Simulation summary

With PET-OMat-S (machine-learned potential), we obtain for Zn₃S₂Se (space group Cc) (-1.6% uniaxial strain parallel to [100]) an energy relative to the unstrained cell of 1.429 meV/atom and a uniaxial stress, positive in tension of -1.343 GPa.

Calculations on tungsten diphosphide (WP₂) (space group C2/m) (-1% isotropic strain within the (001) plane) with PET-OMat-S (machine-learned potential) yield an energy relative to the unstrained cell of 2.712 meV/atom and a mean in-plane stress, positive in tension of -3.036 GPa.

Calculations on LaYAl2O6 (space group I-42m) (+2% biaxial strain in the (100) plane) with PET-OMAD-S (machine-learned potential) yield an energy relative to the unstrained cell of 9.967 meV/atom and a mean in-plane stress, positive in tension of 7.404 GPa.

Calculations on rhombohedral barium titanate (-3% uniaxial strain parallel to [0001]) with PW91 yield an energy relative to the unstrained cell of 8.669 meV/atom and a uniaxial stress, positive in tension of -6.852 GPa.

With PET-OMat-S (machine-learned potential), we obtain for ordered Hf₀.₂₅Zr₀.₇₅N (space group C2/m) (+2.4% uniaxial strain parallel to [100]) an energy relative to the unstrained cell of 6.309 meV/atom and a uniaxial stress, positive in tension of 7.027 GPa.

With rigid-ion Morse (force field), we obtain for CaSrTi2O6 (space group Pmm2) (-1.5% biaxial strain in the (001) plane, other dimensions held) (remark: doubtful) an energy relative to the unstrained cell of 6.847 meV/atom and a mean in-plane stress, positive in tension of -6.497 GPa.

With GFN1-xTB (tight binding), we obtain for rutile (titanium dioxide) (+1.5% uniaxial strain parallel to [110]) an energy relative to the unstrained cell of 1.485 meV/atom and a uniaxial stress, positive in tension of 3.377 GPa.

Calculations on Ba3SnTi2O9 (space group P4/mmm) (+1% biaxial strain in the (100) plane, other dimensions held) with CHGNet 0.3.0 (machine-learned potential) yield an energy relative to the unstrained cell of 3.013 meV/atom and a mean in-plane stress, positive in tension of 3.370 GPa.

Calculations on intermetallic NbWAl₁₀ (space group P312) (+0.75% isotropic strain within the (0001) plane) with MACE-MPA-0 (machine-learned potential) yield an energy relative to the unstrained cell of 1.483 meV/atom and a mean in-plane stress, positive in tension of 2.004 GPa.

Calculations on the lead zirconium titanium oxide Pb₃ZrTi₂O₉ (space group Pmm2) (+1% isotropic strain within the (001) plane) with DFT (PBEsol) yield an energy relative to the unstrained cell of 1.419 meV/atom and a mean in-plane stress, positive in tension of 1.750 GPa.

With PET-OMat-S (machine-learned potential), we obtain for zinc arsenide (Zn₃As₂) (space group Ia-3) (-2% isotropic strain within the (001) plane) an energy relative to the unstrained cell of 4.066 meV/atom and a mean in-plane stress, positive in tension of -1.580 GPa.

With MACE-MPA-0 (machine-learned potential), we obtain for In4Ga3AlN8 (space group P-4) (+2% biaxial strain in the (001) plane) an energy relative to the unstrained cell of 4.805 meV/atom and a mean in-plane stress, positive in tension of 2.803 GPa.